Crystal, System, Theory, Remark, Activation energy for reaction out of the adsorbed state from the Arrhenius equation at 250 °C [eV], log10 of the first-order pre-exponential factor for reaction of the adsorbed species in s⁻¹ at 250 °C, log10(k/s⁻¹) from the adsorbed state at 250 °C, log10 of the fraction of impinging molecules that react at 250 °C
bare TiN(100), "reaction Mo(NMe2)4 → C8H23MoN4* + H* (by C-H scission, on the surface's metal atoms; Mo(NMe2)4 = tetrakis(dimethylamido)molybdenum) at a full inhibitor layer of aniline (bound by aniline → C6H6N* + ½ H2; 4.5 per nm²), less one molecule per cell,, 1.78 nm² cell, gas at 10 Pa", transition-state theory on r2SCAN+rVV10, "not checked against measurements; from a constrained structure, not a true saddle; with estimated vibrations", 1.62, 8.0, -7.6, -19.9